Computed values

With r²SCAN+rVV10, we obtain for Y-doped polar orthorhombic Hf0.5Zr0.5O2 (Pca2₁) with Y on 6.25% of cation sites and charge-compensating vacancies on 1.56% of O sites ((111)-oriented film at -1% epitaxial strain, biaxial, one Hf15Zr15Y2O63 special quasirandom structure, uniform switching through the Pbcm phase, oxygen ions passing through the cation planes) (remark: this method missed its lab check; real films switch at far lower fields) an intrinsic coercive field for forward switching, from the steepest slope of the energy path of 16.8 MV/cm and an intrinsic E_c from the steepest slope of the path (backward) of 15.5 MV/cm.
With r²SCAN+rVV10, we obtain for Mg-doped polar orthorhombic HfO2 (Pca2₁) with Mg on 3.12% of cation sites and charge-compensating vacancies on 1.56% of O sites ((111)-oriented film at +2% epitaxial strain, biaxial, one Hf31MgO63 special quasirandom structure, uniform switching through the Pbcm phase, oxygen ions passing through the cation planes) (remark: this method missed its lab check; real films switch at far lower fields) an intrinsic coercive field for forward switching, from the steepest slope of the energy path of 18.9 MV/cm and an intrinsic E_c from the steepest slope of the path (backward) of 17.6 MV/cm.